Simulation summary

According to r2SCAN meta-GGA, TaAl3 [I4/mmm] (D022 structure, in compression along [001], other stresses relaxed) (remark: not checked against measurements) has a compressive σ_ideal (Cauchy stress, first peak) of 35.6 GPa, an engineering compressive strain at the ideal compressive strength of 14 % and a ratio of theoretical strength to Young's modulus (σth/E) of 0.125.